We ran r2SCAN+rVV10 shifted to the HSE06 gap on K3La3CeS8 (R-3m) and found that its refractive index at long wavelengths is 2.12, its electronic permittivity is 4.50, its refractive index at 589 nm is 2.24, its birefringence at long wavelengths is 0.175, its birefringence at 589 nm is 0.235 and its onset of direct absorption at 1 per μm is 2.87 eV. When Ta₂Sb₂S₇ (Imm2) is calculated with r2SCAN+rVV10, the mean electron effective mass is 0.64 electron masses. We ran r2SCAN with spin–orbit coupling on Zn₄As₂Se (Cmcm) and found that its valence spin splitting is 0.00 meV, its valence spin splitting coefficient α is 0.00 eV Å, its conduction spin splitting is 0.00 meV and its conduction spin splitting coefficient α is 0.00 eV Å. We ran r2SCAN on MgTiPt4Zn2 (P4/mmm) and found that its formation energy is -0.8 eV per atom. When LaRh2As2 (C2/m) is calculated with r2SCAN, the field gradient Vzz (La) is 10.3 ×10²¹ V/m², the field gradient's asymmetry (La) is 0.43, the quadrupole coupling size (La) is 51.1 MHz, the highest NQR line (La) is 10.7 MHz, the field gradient Vzz (Rh) is 3.37 ×10²¹ V/m² and the field gradient's asymmetry (Rh) is 0.88. When ZnAu₆Hf₂ (C2/m) is calculated with r2SCAN, the colour CIELAB (L*) is 75, the colour CIELAB (a*) is 0.00, the colour CIELAB (b*) is -1 and the colour CIELAB (C*) is 1. When K₄Rb₃CsI₈ (R3̄m) is calculated with r2SCAN+rVV10, the electrons per atom (filled shells, I 5p) is 5.7 and the band centre from the valence band top (filled shells, I 5p) is -0.51 eV. When EuGe₃ (P6₃/mmc) is calculated with r2SCAN, the nearest neighbours (Ge–Ge) is 2.63 Å and the nearest neighbours (Eu–Ge) is 3.19 Å. We ran r2SCAN+rVV10 on C₈H₂₄Cl₂N₂O (C2/c) and found that its mean Bader basin volume (C) is 8.1 Å³, its mean Bader basin volume (H) is 5.4 Å³, its mean Bader basin volume (O) is 19.6 Å³, its mean Bader basin volume (N) is 13.2 Å³ and its mean Bader basin volume (Cl) is 34.5 Å³. We ran r2SCAN on Ga₂NiMg (Cmcm) and found that its wavelength (dip in reflectance) is 480 nm and its reflectance (dip in reflectance) is 51 %. We ran r2SCAN on LiGeSbO₅ (C2/c) and found that its quadrupole coupling size (Ge) is 12.9 MHz, its highest NQR line (Ge) is 2.07 MHz, its field gradient Vzz (Sb) is 3.55 ×10²¹ V/m², its field gradient's asymmetry (Sb) is 0.95, its quadrupole coupling size (Sb) is 46.6 MHz and its highest NQR line (Sb) is 12.4 MHz. When TlK₂CsBr₄ (P2/m) is calculated with r2SCAN+rVV10 shifted to the HSE06 gap, the refractive index at long wavelengths is 1.75, the electronic permittivity is 3.07, the refractive index at 589 nm is 1.79, the birefringence at long wavelengths is 0.018, the birefringence at 589 nm is 0.021 and the Abbe number is 25. When In₃Ir (P4₂/mnm) is calculated with r2SCAN, the shear modulus is 52.9 GPa, the Young's modulus is 134 GPa, the Poisson ratio is 0.27, the density is 9.91 g/cm³, the hydrostatic bulk modulus is 94.8 GPa and the universal anisotropy index is 0.21. When CaPt3As (P4/nmm) is calculated with r2SCAN, the quadrupole coupling size (As) is 28.2 MHz and the highest NQR line (As) is 14.1 MHz. Experimentally, AgAsS2 (C2/c) has a refractive index of 3.27 (smithite, at 589 nm, single value for biaxial crystal) and a size of the birefringence of 0.45 (smithite, at 589 nm). We ran r2SCAN shifted to the HSE06 gap on smithite AgAsS₂ and found that its refractive index at long wavelengths is 2.86, its electronic permittivity is 8.20, its refractive index at 589 nm is 3.20, its birefringence at long wavelengths is 0.186, its birefringence at 589 nm is 0.223 and its onset of direct absorption at 1 per μm is 2.52 eV. When Zr₅CaBa₄O₁₅ (P4/m) is calculated with r2SCAN, the hole mass (in the ab plane) is 2.5 m_e and the hole mass (along c) is 1.9 m_e. We ran r2SCAN on La₂CS (R3̄m) and found that its band centre from the Fermi level (filled shells, S 3p) is -3.28 eV. We ran r2SCAN on Sn-119 Mossbauer data on Sn₂Ca₅N₆ (C2/m) and found that its mean isomer shift against CaSnO3 or SnO2 is 1.06 mm/s. When Hf₅P₆ (C2/m) is calculated with r2SCAN, the volume is 19 Å³ per atom. When Ti₂Ca₂O₅Br₂ (I4/mmm) is calculated with HSE06, the theoretical band gap is 3.7 eV. When CaMgGe2O6 (C2/c) is calculated with r2SCAN, the mean Bader basin volume (Ca) is 11.2 Å³, the mean Bader basin volume (Mg) is 5.0 Å³, the mean Bader basin volume (Ge) is 8.0 Å³ and the mean Bader basin volume (O) is 15.0 Å³. When RuV₂B₂ (P4/mbm) is calculated with r2SCAN, the interband ε2 (3 eV) is 24 and the interband ε2 (5 eV) is 12. When GaZnPdMn (F4̄3m) is calculated with r2SCAN, the reflectance (450 nm) is 36 %, the reflectance (550 nm) is 37 %, the reflectance (633 nm) is 52 % and the reflectance (650 nm) is 53 %. When CuBiF₆ (C2/m) is calculated with r2SCAN+U+rVV10, the net magnetic moment is 0.0 μB per atom.